DFT results

crystal & symmetry & system & method & remark & result \\
\hline
YSc2AlN4 & Cmmm & P substituting for N (next to 1 Al, 4 Sc and 1 Y), 1 in 16 & hybrid DFT (HSE06) & doubtful: it includes the strain energy of another functional's geometry & substitutional energy 3.28 eV \\
titanium aluminum carbide 312 MAX phase & - & Mg_Ti center (6-fold site), 1 of 24 replaced & r2SCAN+SOC & - & substitutional energy 3.59 eV \\
germanium diarsenide & - & neutral v_As center (site 4 of 4) in a sheet, 48-atom supercell & HISS & - & IP 5.77 eV \\
Al3Ga4Sr2Zn & P-4m2 & neutral v_Ga center (site 3 of 3), 30-atom supercell & DFT (r2SCAN) & - & mean outward relaxation of the nearest neighbours around the defect -0.046 angstrom; maximum change in position of a host atom 0.081 angstrom \\